DFT results

initially bare Ge(100), with buckled dimers (p(2×2)), then modified (added HCl: 3.1 per nm²), recoil ejection of H from the surface, kick along the outward normal to the H atom, which has 1 H-Ge bond to the surface and lies 0.52 Å below the highest atom, 1.28 nm² cell at 0 K, one trajectory after a recoil of 3.32 eV | r²SCAN molecular dynamics | rise of the H (at 2.27 fs): 0.53 Å | rise of the H (at 5.33 fs): 1.05 Å | rise of the H (at 9.97 fs): 1.56 Å | rise of the H (at 16.59 fs): 2.04 Å